{"formula": "BaCaMgTe3", "sg": "Cmcm", "xc": "r2SCAN", "mean atomic volume [Å³ per atom]": 35}
{"formula": "Fr₃NiCl₅", "sg": "Cmcm", "xc": "r2SCAN+U", "E_form [eV per atom]": -1.8}